crystal; symmetry; system; theory; result; experimental value
SrZrO3; Pm-3m; at 12 GPa; DFT-PBE; "Poisson's ratio (Voigt–Reuss–Hill average) 0.281; longitudinal sound speed in the polycrystalline material 7.846 km/s; aggregate shear-wave velocity V_S 4.330 km/s; θ_D^el 602.2 K"; SrZrO3 (Pnma) at ambient pressure: Poisson's ratio = 0.25
CaF2; Fm-3m; -; LDA+U; "Poisson's ratio (Voigt–Reuss–Hill average) 0.300; longitudinal sound speed in the polycrystalline material 6.950 km/s; aggregate shear-wave velocity V_S 3.716 km/s; θ_D^el 530.1 K"; Poisson's ratio = 0.29 (fluorite, isotropic polycrystal average), longitudinal speed of sound = 6.655 km/s (fluorite, 298 K, Hill average of single-crystal constants, pulse ultrasonic), transverse speed of sound = 3.665 km/s (fluorite, 295.5 K, Hill average of single-crystal constants, pulse ultrasonic), Debye temperature = 470 K (calorimetric, fit at T near theta/2)
Hf3SiO8; P-43m; -; DFT-PBE; "Poisson's ratio (Voigt–Reuss–Hill average) 0.331; longitudinal sound speed in the polycrystalline material 6.257 km/s; aggregate shear-wave velocity V_S 3.149 km/s; θ_D^el 479.5 K"; -
InF3; Pm-3m; on the lattice of ScF3; DFT-PBEsol; Poisson's ratio (Voigt–Reuss–Hill average) 0.379; -